Calculated properties

PBE run on Li8 O6 Zr1 (space group R-3) finished: minimum optical phonon frequency ω_min at the Γ point (imaginary modes negative) = 186.7 1/cm, relative permittivity ε_r (electronic contribution, averaged over directions) = 3.418, directionally averaged long-wavelength refractive index = 1.849, birefringence (n_e − n_o) = 0.029
PBE run on MgZnSe2 (space group P3m1), +1% uniaxial strain along [1-100], other dimensions held finished: strain energy per atom = 0.527 meV/atom, stress along the uniaxial loading direction (positive for tension) = 0.766 GPa
PBE+D3(BJ) run on Cl1 Nb1 P1 (space group P-6m2), P = 3 GPa finished: unit-cell parameter a = 3.214 angstrom, c = 23.48 angstrom, crystal density = 5.038 g cm⁻³, mean distance to the closest neighbouring atom = 2.483 angstrom, shortest Nb–neighbor distance in the first coordination shell = 2.422 angstrom, distance from Nb to its farthest first-shell neighbor = 2.529 angstrom
HSE06@PBE run on Ge2 Si2 Sn1 (space group Cm) finished: computed band gap E_g = 0.78 eV
SevenNet-l3i5 (machine-learned potential) run on ZrHfO4 (space group P-4m2) finished: E_f = -3.40 eV per atom
PBE run on KYAg8 (space group C2/m) finished: V/N = 22.8 A^3/atom
PBEsol run on As4 Ge3 (space group Fd-3m) (remark: doubtful: it includes the strain energy of another functional's geometry) finished: E_f = 0.24 eV per atom
LDA run on Mn2Co4GaPb (space group R-3m) finished: density of electronic states g(E) within roughly 0.2 eV on either side of the Fermi level = 0.521 states/eV per atom, spin polarization near E_F = 47.49 %, maximum local spin moment = 3.198 Bohr magnetons
PBE run on InAl2BN4 (space group P3m1) finished: E_f = -0.55 eV per atom
revPBE+D3 run on trigonal Se (space group P3221), -1.5% strain applied along the [11-20] axis finished: electron effective mass m* = 0.12 mₑ
PBE run on Cu5 Mn6 Zn2 (space group I-42m) finished: V/N = 13.1 A^3/atom
MACE-MPA-0 (machine-learned potential) run on C1 O1 Ru2 (space group P-6m2) finished: E_f = 0.06 eV per atom